DFT results

Calculations on the point defect Ge_Ti in anatase O2Ti in I4_1/amd (charge +1, spin 1/2, about Cs symmetry, nucleus: O with 1 Ge at 1.97 Å and 2 Ti at 2.09 to 2.30 Å, with the most spin) with PBEsol on HSE06 geometries yield an isotropic ¹⁷O hyperfine constant A_iso of -25.7 MHz, an anisotropic ¹⁷O hyperfine coupling constant b (A∥ = a + 2b) of -93.6 MHz, a nuclear quadrupole coupling constant of ¹⁷O of -8.48 MHz and an integrated spin magnetization in the atom's Voronoi volume of 0.640 electrons.
With r2SCAN with HSE06 band edges, we obtain for Ge on Si's site in FeSi-type RuSi in P213 (in the growth that favours it most, with chemical potentials relative to the elements of -0.55 eV for Ge and -1.32 eV for Si) (remark: an unsure finite-size correction; not checked against measurements) a formation energy E_f of the defect with charge 0 for a Fermi level at the top of the valence band of 0.12 eV and a formation energy for EF in the middle of the band gap of 0.12 eV.
Calculations on the reaction MoO2Cl2 → MoO2Cl* + Cl* at a full inhibitor layer of aniline (bound by aniline → C6H6N* + ½ H2; 2.6 per nm²) on bare Mo(110) slab (1.54 nm² supercell, gas pressure 10 Pa) with transition-state theory on optB88-vdW//r2SCAN+rVV10 (remark: not checked against measurements; from a constrained structure, not a true saddle; the adsorbed precursor is ionized, so this holds only at about one per cell; the top may be a constrained point on the way into the layer; with estimated vibrations) yield a log10 of the surface reaction rate constant relative to the adsorbed state, k in s⁻¹, T = 400 °C of 4.0.
With DFT (PBEsol), we obtain for hcp Ru (11-24)[1-100] symmetric tilt grain boundary containing Ta (area per solute atom of 0.65 nm²) (remark: only its sign in r2SCAN was checked against measurements) a change in Griffith work of interfacial separation per solute atom (Rice-Wang, negative if embrittling), solute kept at the site where cleavage finds it of -0.01 eV.
Calculations on the reaction Ta(NMe2)5 → Ta(NMe2)4* + NMe2* (Ta(NMe2)5 = pentakis(dimethylamido)tantalum) on amorphous Al2O3 surface bearing 7.2 OH groups per nm² (1.11 nm² supercell, gas pressure 10 Pa) with transition-state theory on optB88-vdW//r2SCAN+rVV10 (remark: r2SCAN+rVV10 missed its lab check on sticking probabilities; a higher saddle may lie on the way; a lower path may exist; crowded by its periodic images; includes a rearrangement of the surface; one patch of a glass that a learned potential made; other bonds change too; the slab has a lower form; with estimated vibrations) yield a log10 of the surface reaction rate constant relative to the adsorbed state, k in s⁻¹, T = 250 °C of -11.8.
Calculations on the reactant complex of the gas-phase ligand exchange Mo(CH2CHCH2)Cp(CO)2 + AlH3 → MoHCp(CO)2 + AlH2(CH2CHCH2) (singlet) with PW6B95-D3(BJ)//ωB97X-D3(BJ) (remark: not checked against measurements) yield an enthalpy relative to the separated reactants at 298 K of -57.8 kJ/mol.
Calculations on Al on Hf's site next to a vacancy of O in HfO2 in Pca21 (in its lowest form at each charge) with DD-r2SCAN (remark: not checked against measurements) yield a defect relaxation volume for q = 0 of -7.2 Å^3.
With PBE0-D3(BJ), we obtain for gaseous AsMe3 a total dipole moment of 0.94 D, a HOMO energy level of -6.54 eV, a calculated ε_LUMO − ε_HOMO of 6.38 eV, a zero-point energy (ZPE) of 290.5 kJ/mol, a standard molar entropy at 298 K of 335 J/(mol K) and a harmonic frequency of the strongest IR band of 903 cm⁻¹.
With r2SCAN+rVV10//rev-vdW-DF2, we obtain for the (210) surface of PdAl in P213 (outer planes as cut: AlPd/AlPd/Pd/Al at depths of 0.0/1.5/1.7/1.8 Å) (remark: not checked against measurements) a WF of 4.28 eV.
Calculations on silicon–carbon bond rupture by OH⁻ together with N(CH3)4⁺ in water for the SiF3–CH3 cluster representing a low-k organosilicate (1 M pre-complexed etchant, +3 explicit H2O, associative route) with ωB97M-V/SMD//B3LYP-D4 (remark: this method missed its lab check) yield a reactant-complex free energy at 25 °C, referenced to the free reactants of 33.1 kJ/mol, a free energy of TS1 (Si–O formation with H transfer) relative to the isolated reactants at 25 °C of 38.0 kJ/mol, a Gibbs free energy change for forming the intermediate adduct from the separated reactants at 25 °C of -54.7 kJ/mol, a Gibbs energy of the second transition state relative to the separated reactants (Si-O forms, Si-C breaks and H transfer, 25 °C) of 91.1 kJ/mol and a Gibbs free energy of the product complex relative to the separated reactants at 25 °C of -155.0 kJ/mol.
With DFT (PBEsol), we obtain for the band of the rock of CH3 bonded to Ge (2 modes per cell) at the reacting site after the step SiH3CH3(g) → SiH3* + CH3* (at the two atoms of one dimer (bare Ge and bare Ge)) on H/Si(001)-(2×1) (fully covered apart from the reacting sites) (simulation cell of 2.4 nm²) (remark: the product may have lower forms) an intensity-weighted ⟨ν̃_harm⟩ of 758 cm⁻¹.
Calculations on the W/o-Hf0.5Zr0.5O2/W stack in short circuit ((001)-oriented Pca2_1 film, (110)-oriented metal) (bcc W strained to fit an ordered-alloy film of 8 cation layers, sharp interfaces, single domain, P defined relative to cubic fluorite, additional F incorporated at the top-electrode interface (1/2 per outermost cation)) with LDA on r2SCAN+rVV10 geometries (remark: not checked against measurements; such voltages were far off in lab checks, mostly with the wrong sign) yield a V_built-in (top-electrode minus bottom-electrode electron barrier, zero electric displacement) of -0.09 V.
Calculations on the Ta-terminated rock-salt TaN(111) / CsCl-type RuAl(110) junction (bottom-up sequence, lattice matching 12:8 (surface cells), largest strain 2.2%, in-plane rotation of close-packed rows 8° per successive crystal) with PBEsol + Landauer transport (remark: the same calculation in r2SCAN missed its lab check on sharp joins of pure metals; an idealized interface; may not be converged) yield a resistance–area product (RA) of 2.41 fΩ m², an average reflection probability for electrons incident from the lower TaN of 80.6 %, an average reflection probability of electrons arriving from the overlying RuAl of 76.2 % and a Landauer–Büttiker conductance per unit area of 0.3252 ×10¹⁵ S/m².
Calculations on F on O's site in amorphous In-Zn oxide (In:Zn = 1:2) (at an O site originally bonded to Zn at 1.92 Å, Zn at 1.99 Å, Zn at 2.08 Å, In at 2.10 Å) with HSE06 (relaxed in HSE06) (remark: a learned potential made the glass; not checked against measurements; one site in one model; a lower form of another sort isn't counted) yield a transition level ε(+/−) measured down from the CBM of -0.91 eV.
With PBEsol ΔSCF on r2SCAN+rVV10 geometries, we obtain for a surface Co atom (bonded to 9 Co, and to Cl of the adsorbate; 0.1 Å above the adsorbate-free surface's top heavy atom; one of 6 alike) beside reacted AlCl3 (split into AlCl (on Co) and 2 × Cl (on Co)) on Co(0001) (clean surface) (θ = 1.19 nm⁻²) (remark: its lab check passed, but had no case like this; other products may be lower; about the mean of a spin-split line) a ΔBE(Co 2p3/2) vs. the substrate peak of -0.18 eV.
Calculations on B1 CTa (J ∥ [110] on (001), single crystal, Fuchs-Sondheimer-type diffuse surfaces with p = 0) with r2SCAN + a Boltzmann size-effect model (remark: not checked against measurements; its bulk resistivity comes from a calculation that missed its lab check; the phonons aren't converged) yield a 295 K resistivity of a square nanowire, 5 nm × 5 nm cross-section of 34.6 micro-ohm cm, a 295 K resistivity of a square nanowire, 10 nm × 10 nm cross-section of 27.3 micro-ohm cm and a 295 K resistivity of a square nanowire, 20 nm × 20 nm cross-section of 23.9 micro-ohm cm.
Calculations on an O vacancy near the interface of Si4O5N2 on Si(001) (4.7 Å into the amorphous Si4O5N2 from interface 1, total charge 0, reaction: among the atoms of Si-Si + a free H atom, a step that forms Si-H) with HISS (remark: one path at one site in one model; a more direct path may be much lower; a doubtful saddle; no saddle lies above both ends; not checked against measurements) yield a reverse activation energy of 3.39 eV.
With PBE0-D3(BJ), we obtain for gaseous HfCl3(NiPr2) a total dipole moment of 3.96 D, a HOMO energy level of -7.14 eV, a calculated ε_LUMO − ε_HOMO of 5.81 eV, a zero-point energy (ZPE) of 520.4 kJ/mol, a standard molar entropy at 298 K of 540 J/(mol K) and a harmonic frequency of the strongest IR band of 1232 cm⁻¹.
With r2SCAN+rVV10, we obtain for HCOOH on CH3-passivated amorphous SiO2 with 4.1 Si-bound CH3 groups per square nanometre (molecular adsorption, coverage 0.69 nm⁻²) (remark: one small patch, and a learned potential made the glass; at best metastable, as a reacted form is lower in r2SCAN+rVV10) a net QTAIM charge of the adsorbate of -0.02 e and a vacuum-level change caused by the adsorbate of 0.23 eV.
With DD-r2SCAN, we obtain for the point defect Ag_i in beta-N4Si3 in P6_3/m (total spin moment of 1 μB in the 0 charge state and 0 μB in the -1 charge state) (remark: such barriers missed their lab check, and real ones can be far lower) a classical thermal barrier for electron capture from the 1D configuration-coordinate model, starting charge state 0 of 0.27 eV and a non-radiative electron-capture barrier by Marcus theory, starting from charge state 0 of 0.08 eV.
Calculations on the gas-phase reaction SrCp2 + H2O → SrCp(OH) + CpH with PBE0-D3(BJ) (remark: not checked against measurements) yield a ΔH(298 K) of reaction of 69.5 kJ/mol and an entropy change of the reaction at 298 K and 1 bar of 15 J/(mol K).
With DFT (r2SCAN), we obtain for the point defect Cr_La in hexagonal La2O3 a nearest-neighbour Cr–O distance, charge state +3 of 1.64 Å, an off-center distance of the Cr dopant, charge state +3 of 0.74 Å, a nearest-neighbour Cr–O distance, charge state +2 of 1.67 Å, an off-center distance of the Cr dopant, charge state +2 of 0.75 Å, a nearest-neighbour Cr–O distance, charge state +1 of 1.78 Å and an off-center distance of the Cr dopant, charge state +1 of 0.72 Å.
Calculations on interstitial Ni in 4H-SiC in P63mc (4H polytype, charge +2, spin 1, about C3v symmetry, nucleus: Ni with 6 C at 2.08 to 2.26 Å and 6 Si at 2.15 to 2.56 Å, part of the defect and with the most spin) with DD-PBE0 on HSE06 geometries yield an integrated spin magnetization in the atom's Voronoi volume of 1.195 electrons.
Calculations on the 90° Shockley partial in GaP in F-43m (Burgers vector 1/6⟨112⟩, line along ⟨110⟩, glide plane (111), core structure: glide set, with the double-period reconstruction, dipole array with cores 19 Å apart) with dielectric-dependent r2SCAN hybrid on r2SCAN geometries (remark: not checked against measurements) yield a total energy per unit length of dislocation line, E_core + Eel + ESF, Ga/P core average of 0.651 eV/Å.
With LAK on r2SCAN geometries, we obtain for a Zn atom (bonded to 4 O; 2.79 Å from the defect) at interstitial H (charge -1; as a hydroxyl; nearest metals Zn at 2.3 Å, Ga at 2.5 Å, Zn at 2.8 Å, Ga at 2.9 Å and Ga at 3.2 Å) in InGaZnO4 (amorphous) (remark: such values missed their lab check; a learned potential made the glass; it may ionize in a larger cell; metals trap two of the electrons, and in HSE06 such forms are almost never as stable as charge +1; includes a lasting rearrangement of the glass) a nuclear quadrupole coupling constant C_Q of ⁶⁷Zn of -18.5 MHz.
Calculations on orthorhombic PtSi(102) surface in Pnma (outer planes as cut: Si/Si/Pt/Si at depths of 0.0/0.1/0.3/0.4 Å, axes: 5.7 × 3.6 × 6.0 Å) with optB88-vdW//rev-vdW-DF2 (remark: not checked against measurements) yield a WF of 5.19 eV. In the lab, PtSi (Pnma) shows a work function of 5.4 eV (approximate mid-value of reported values).
With optB88-vdW//rev-vdW-DF2, we obtain for Ni(CH3NC(CH3)NCH2)(Me-amd)* → Ni(Me-amd)* + CH3NC(CH3)NCH2* on the Ni/Si-terminated NiSi(111) surface (Me-amd: N,N'-dimethylacetamidinate) (remark: this method puts whole depositions too far uphill) a reaction energy with each species adsorbed separately of -0.28 eV.
Calculations on a Hf atom (bonded to 6 O at 1.99 to 2.23 Å; at the SiO2/Hf0.5Zr0.5O2 interface nearest the channel's lower face) in a stack of Hf0.5Zr0.5O2/SiO2/(001) Si heterostructure with PBEsol ΔSCF on HSE06 geometries (remark: atoms' shifts narrowly missed their lab check; one small model of the interface; a final state kept from drawing electrons into an empty level; the frozen core made Hf's shifts 21% too large in test molecules) yield a Hf 4f core-level shift with respect to the mean binding energy in the a-Hf0.5Zr0.5O2 interior of 0.04 eV, an initial-state ΔBE(Hf 4f) vs. mean line in the a-Hf0.5Zr0.5O2 interior of -0.21 eV and a final-state (relaxation) component of the Hf 4f chemical shift referenced to the mean peak position inside the amorphous Hf0.5Zr0.5O2 of 0.25 eV.
Calculations on a coherent epitaxial Cu layer on the clean WC(0001) surface with W as the outermost substrate layer with rev-vdW-DF2 (remark: the same calculation in r2SCAN+rVV10 missed its lab check on wetting) yield a ΔE per atom for adding monolayer 1 from unstrained bulk metal (< 0 for wetting) of -0.22 eV, a layer 2 addition energy per atom, relative to the equilibrium bulk metal of 0.06 eV, a layer 3 addition energy per atom, relative to the equilibrium bulk metal of 0.20 eV, a Δγ = (EML/sub − E_sub − N E_bulk)/A of -0.49 J/m² and a binding energy per atom of the first monolayer relative to free atoms (positive = bound) of 3.82 eV.
With PBEsol + Landauer transport, we obtain for the H-doped Σ3 (112)[1-10] symmetric tilt grain boundary of fcc Rh (interstitial, 1.41 solute atoms/nm²) (remark: the same calculation in r2SCAN missed its lab check on pure metals' clean boundaries; may not be converged) an excess specific resistance relative to the clean boundary of -0.004 fΩ m², a resistance–area product (RA) of 0.382 fΩ m², an electron reflection coefficient R (mean) of 46.7 % and a Landauer–Büttiker conductance per unit area of 1.223 ×10¹⁵ S/m².
With LAK, we obtain for La10Si8O3 in P6/mmm (r2SCAN structure) a ballistic conductance per unit area across the (0001) plane of 0.198 ×10¹⁵ S/m², a ballistic conductance per unit area across the (10-10) plane of 0.186 ×10¹⁵ S/m², a ballistic conductance per unit area across the (11-20) plane of 0.185 ×10¹⁵ S/m² and a ballistic conductance per unit area across the (10-11) plane of 0.210 ×10¹⁵ S/m².
Calculations on the gas-phase dissociative electron attachment e⁻ + HfCp2Br → HfCp2 + Br⁻ with B2GP-PLYP-D3(BJ)//ωB97X-D3(BJ) (remark: not checked against measurements; a ground state's spin is unsure) yield a 0 K thermochemical threshold energy of 1.67 eV.